First-principles data

Within DFT (r2SCAN), Sc6AgC3 (space group P21/m) is found to have a G-modulus of 41.4 GPa, a Young's modulus of 109 GPa, a Poisson ratio of 0.32, a ρ of 4.04 g/cc, a bulk modulus (K) of 98.2 GPa and a universal anisotropy index A^U of 1.1.